DFT results

According to DFT-r2SCAN, FeRh2Pt5 (Fmmm) has a stiffness matrix element C44 of 116 GPa, a stiffness matrix element C55 of 57.0 GPa and a stiffness matrix element C66 of 124 GPa.
According to DFT-r2SCAN, ZnIn2Ga6 (P2/m, No. 10) has a reflectance at a wavelength of 450 nm of 86 %, a reflectance at a wavelength of 550 nm of 85 %, a reflectance at a wavelength of 633 nm of 85 % and a reflectance at a wavelength of 650 nm of 85 %.
According to r2SCAN+rVV10, C6H18FeHgN4Sb2Se5 (P-1, No. 2) has an average QTAIM charge of Se of -0.72 e.
At the DFT-r2SCAN level, Gd3Mg3Hg2Zn (P-62m) shows a plasma frequency ω_p of 2.46 eV, an RMS Fermi velocity of 3.17 ×10⁵ m/s, a ρ·λ of 30.8 ×10⁻¹⁶ Ω m², a minimum plasma frequency of 1.84 eV, a ħω_p (max) of 3.38 eV and a ρ_0λ along the best axis of 18.5 ×10⁻¹⁶ Ω m².
At the DFT-r2SCAN level, arsenopyrite-type RhSb2 shows a stiffness matrix element C44 of 63.2 GPa, a stiffness matrix element C55 of 57.6 GPa, a stiffness matrix element C66 of 85.5 GPa, a stiffness matrix element C15 of 11.1 GPa, a stiffness matrix element C25 of -13.0 GPa and a stiffness matrix element C35 of -28.9 GPa.
At the r2SCAN+rVV10 shifted to the HSE06 gap level, AgAl5Se8 (P-42m, No. 111) shows a calculated onset energy in excess of the band gap E_g of 0.43 eV, a direct-transition absorption onset at α = 10 × 10⁴ cm⁻¹ of 4.17 eV, a direct-transition absorption coefficient α(589 nm) of 0.00 per μm and an ideal solar cell efficiency η (thickness L = 0.5 μm, direct absorption) of 7.4 %.
At the DFT-r2SCAN level, clerite (MnSb2S4) shows a valence-band separation E_v1 − E_v2 within the VBM spin channel of 0.02 eV.
According to DFT-r2SCAN, VCo3Ni4 (I4/mmm, No. 139) has a V 3d partial density of states at the Fermi level per eV per V atom of 0.92, a Co 3d partial density of states at the Fermi level per eV per Co atom of 0.78 and a Ni 3d partial density of states at the Fermi level per eV per Ni atom of 0.41.
At the DFT-r2SCAN level, Eu2AmTaO6 (P21/c) shows a conduction-band effective mass of 16.00 mₑ.
At the DFT-HSE06 level, Pm3TmS6 (R-3, No. 148) (remark: 4f levels left out) shows a calculated minimum direct band gap of 3.61 eV.
At the DFT-r2SCAN level, La2PaPuN6 (P21/c, No. 14) shows an E_hull of 41 meV per atom, a cohesion energy of 6.10 eV atom⁻¹, a crystallographic density D_x of 9.16 g/cm³ and a formation energy per atom including spin-orbit coupling of -1.546 eV atom⁻¹.
At the DFT-r2SCAN level, AgZn3 (Pmmn, No. 59) shows a zz component of the Ag electric-field-gradient tensor in its principal axis system of -1.06 ×10²¹ V/m² and a η of the EFG at Ag of 0.20.
According to r2SCAN+rVV10, RbCe2SbS8 (Cm, No. 8) has a cell volume per atom of 25.9 Å³ per atom.
At the DFT-r2SCAN level, MgZrPtCu (F-43m, No. 216) shows a stiffness matrix element C11 of 176 GPa, a stiffness matrix element C12 of 116 GPa and a stiffness matrix element C44 of 58.8 GPa.
According to r2SCAN+rVV10, CsRb2GaAs2 (Ibam, No. 72) has a cell volume per atom of 35.2 Å³ per atom.
At the DFT-r2SCAN level, Y3Si5 (Fdd2, No. 43) shows an imaginary part of the interband dielectric function at 3 eV of 15 and an imaginary part of the interband dielectric function at 5 eV of 10.
According to DFT-r2SCAN, ordered LiHf0.5Zr0.5PtGa (P-4m2, No. 115) has a conduction-band effective mass of 1.70 mₑ.
At the DFT-r2SCAN level, Ti3Fe2Pd (P4/mmm, No. 123) shows an incompressibility of 141 GPa.
According to r2SCAN+U, YbV(AsO4)2 (C2/m) has a calculated band gap of 0.00 eV.
At the DFT-r2SCAN level, La2Ni3Zn (Fmmm, No. 69) shows a ratio of absorption cross-section to particle volume for a small sphere suspended in water at wavelengths of 400 to 700 nm of 14 μm²/μm³ and a ratio of absorption cross-section to particle volume for a small sphere suspended in water at wavelengths of 700 to 1350 nm of 4.7 μm²/μm³.
According to DFT-r2SCAN, YSc5In6 (Immm, No. 71) has a cell volume per atom of 23.0 Å³ per atom.
According to r2SCAN+U+rVV10, CuMg5Cl12 (C2/m) has a Cu 3d orbital occupancy per atom of 9.3, a band center ε_3d − E_VBM of occupied Cu states of -3.41 eV, a Cl 3p orbital occupancy per atom of 5.7 and a band center ε_3p − E_VBM of occupied Cl states of -1.99 eV.
According to DFT-r2SCAN, Sc2GaGe2 (P4/mbm, No. 127) has a cell volume per atom of 18.5 Å³ per atom.
According to r2SCAN+SOC, KTlSiTe2S (C2/m, No. 12) has a VB spin splitting of 0.00 meV, a linear spin-splitting coefficient for holes of 0.00 eV Å, a magnitude of the conduction-band spin splitting of 0.00 meV and a conduction-band spin-splitting coefficient α of 0.00 eV Å.
At the DFT-r2SCAN level, RaGdCuS3 (Cmcm, No. 63) shows a band center ε_3p − E_VBM of occupied S states of -2.69 eV.
According to DFT-r2SCAN, La2MnRh2 (Immm, No. 71) has a cell volume per atom of 22.2 Å³ per atom.
At the r2SCAN+rVV10 level, C7H5Cl5OTi (P-1, No. 2) shows an E_hull of 150 meV per atom, a cohesion energy of 4.85 eV atom⁻¹ and a crystallographic density D_x of 1.92 g/cm³.
According to DFT-r2SCAN, Sc5Rh3 (P63/mcm, No. 193) has a zz component of the Rh electric-field-gradient tensor in its principal axis system of -10.1 ×10²¹ V/m² and a η of the EFG at Rh of 0.45.
According to DFT-r2SCAN, EuAuIn2 (Cmcm, No. 63) has a ρλ along the worst axis of 28.3 ×10⁻¹⁶ Ω m² and a spin polarization of the current of -31 %.
According to DFT-r2SCAN, Nb2NiCu (P4/mmm) has a shear modulus G of 48.9 GPa, a tensile modulus of 135 GPa, a Poisson's coefficient ν of 0.38, a crystallographic density D_x of 8.89 g/cm³, an inverse volume compressibility of 189 GPa and a universal elastic anisotropy index of 11.
According to DFT-r2SCAN, Au2HfAl (Fm-3m) has a minimum Au–Al interatomic distance of 2.85 Å and a minimum Au–Hf interatomic distance of 2.85 Å.
At the DFT-r2SCAN level, SrPtAu (Imma) shows an imaginary part of the interband dielectric function at 0.5 eV of 37, an imaginary part of the interband dielectric function at 0.75 eV of 42, an imaginary part of the interband dielectric function at 1 eV of 50, an imaginary part of the interband dielectric function at 1.25 eV of 40, an imaginary part of the interband dielectric function at 1.5 eV of 30 and an imaginary part of the interband dielectric function at 2 eV of 18.